Simulation summary

cyclo[CH2CH2CH2CHCH] adsorbed on Cu(111) | r²SCAN+rVV10//rev-vdW-DF2 (remark: the same calculation in rev-vdW-DF2 missed its lab check on binding energies) | harmonic Gibbs free energy of adsorption at 10 Pa and 200 °C 0.39 eV | harmonic Gibbs free energy of adsorption at 10 Pa and 300 °C 0.64 eV | harmonic Gibbs free energy of adsorption at 10 Pa and 400 °C 0.88 eV
am-In2O3, In atom (neighbours O at 2.08, 2.16, 2.21, 2.21, 2.23 and 2.27 Å; nearest metal In at 3.23 Å), non-defective cell, melt-quench realization 2 | HSE06 ΔSCF on r²SCAN geometries (remark: not checked against measurements; a learned potential made the glass) | XPS chemical shift ΔEb of the In 3d level relative to its mean in the defect-free film -0.09 eV
SiC (P63mc), 4H, uniaxial tensile stress along [10-10] | DFT-r2SCAN | energy relative to the unstrained structure at 15% tensile strain 291.3 meV/atom | energy relative to the unstrained structure at 17.5% tensile strain 374.8 meV/atom | energy relative to the unstrained structure at 18.8% tensile strain 416.7 meV/atom | energy relative to the unstrained structure at 20% tensile strain 457.3 meV/atom
gaseous HfCpCl3⁺, doublet, cation of: trichloro(cyclopentadienyl)hafnium | ωB97X-D3(BJ) | shortest distance from the central hafnium atom to a ligand carbon atom 2.573 Å | maximum centre-to-ligand Hf–C distance 2.636 Å | Hf–Cl distance (center to ligand) 2.299 Å | smallest Cl–Hf–Cl bond angle 107 degrees | maximum Cl-Hf-Cl angle 111 degrees | smallest angle between the Hf–Cl and Hf–Cp vectors 103 degrees
gas-phase dissociative electron attachment e⁻ + AlMe3(C2H4) → AlMe3⁻ + C2H4 | CCSD(T)//ωB97X-D3(BJ) (remark: not checked against measurements) | thermochemical threshold Eth(0 K) 0.31 eV
free pair of neutral aluminum and ruthenium atoms, spin-polarized (unrestricted), lowest state found | scalar-relativistic r²SCAN | difference between the numbers of majority- and minority-spin electrons at 0.5 Å 1 | difference between the numbers of majority- and minority-spin electrons at 0.6 Å 1 | difference between the numbers of majority- and minority-spin electrons at 0.8 Å 1 | difference between the numbers of majority- and minority-spin electrons at 0.9 Å 1 | difference between the numbers of majority- and minority-spin electrons at 1 Å 1 | difference between the numbers of majority- and minority-spin electrons at 1.1 Å 1
Si3N4 on Si(001), N atom (bonded to 3 Si at 1.74 to 1.76 Å; 5.9 Å from the defect's centre; 0.8 Å into the amorphous Si3N4 from the interface) at a Si vacancy with added 2 H (charge 0; 4.3 Å into the Si from the interface) in a stack | HSE06 ΔSCF (remark: atoms' shifts narrowly missed their lab check; one small model of the interface) | nitrogen 1s binding energy minus its average over the interior of the amorphous Si3N4 lacking the defect -0.21 eV
am-InGaZnO4, O atom (bonded to 2 In and 1 Zn; 3.86 Å from the defect) at interstitial H (charge -1; as a hydroxyl; nearest metals Zn at 2.5 Å, Zn at 2.6 Å, In at 2.6 Å, In at 2.8 Å and Ga at 2.9 Å) | DFT-r2SCAN (remark: such values missed their lab check; a learned potential made the glass; metals trap two of the electrons, and in HSE06 such forms are almost never as stable as charge +1; includes a lasting rearrangement of the glass; the sign means little, as η is near 1) | ¹⁷O quadrupolar coupling constant C_Q 4.79 MHz | EFG asymmetry parameter η 0.90